Calculated properties

When V_O in amorphous In-Ga-Zn-O (In:Ga:Zn = 3:1:2 at. ratio) (mean over sites, Fermi level at the conduction band minimum, against ½O2) is calculated with HISS (remark: a learned potential made the glass; not checked against measurements; some of its traps are shallow in r2SCAN, and may ionise in a larger cell), the formation energy (charge 0) is 3.72 eV.